Calculated properties

* clean anatase-TiO<sub>2</sub>(101) slab, O atom (in ClMoO2; bonded to Mo, and to Ti of the surface) of the adsorbed product of the step MoO2Cl2 → MoO2Cl* + Cl*, surface concentration Γ = 0.86 nm⁻²: r2SCAN+rVV10 (remark: the product may have lower forms) internuclear distance of the oxygen-molybdenum bond 1.75 angstrom, r(O_ads–Ti_surf) 2.13 angstrom, vertical position with respect to the top non-H surface atom prior to adsorption 1.2 angstrom
* amorphous InGaZnO<sub>4</sub> with 6.9 OH groups/nm², O atom (in ClMoO2; bonded to Mo; accepting an H bond from O; one of 2 alike) of reacted MoO2Cl2 (split into ClMoO2 (on O) and Cl (on Ga)), surface concentration Γ = 0.86 nm⁻²: r2SCAN+rVV10 (remark: one small patch, and a learned potential made the glass; the surface is metastable, as it has a lower form; other products may be lower) internuclear distance of the oxygen-molybdenum bond 1.71 angstrom, d(H···A) of the H-bond accepted from O 1.88 angstrom, vertical position with respect to the top non-H surface atom prior to adsorption -0.2 angstrom
* adsorbate-free Rh(111), O atom (in ClMoO2; bonded to Mo, and to Rh of the surface; one of 2 alike) of the adsorbed product of the step MoO2Cl2 → MoO2Cl* + Cl*, surface concentration Γ = 1.01 nm⁻²: r2SCAN+rVV10 (remark: the product may have lower forms) internuclear distance of the oxygen-molybdenum bond 1.76 angstrom, r(O_ads–Rh_surf) 2.10 angstrom, vertical position with respect to the top non-H surface atom prior to adsorption 2.2 angstrom
* RuAl(110) (clean surface), O atom (in Cl2MoO2; bonded to Mo, and to Al of the surface) of reacted MoO2Cl2 (split into Cl2MoO (on Al and Ru) and O (on Al and Ru)), surface concentration Γ = 1.00 nm⁻²: r2SCAN+rVV10 (remark: other products may be lower) internuclear distance of the oxygen-molybdenum bond 1.80 angstrom, r(O_ads–Al_surf) 1.92 angstrom, vertical position with respect to the top non-H surface atom prior to adsorption 1.8 angstrom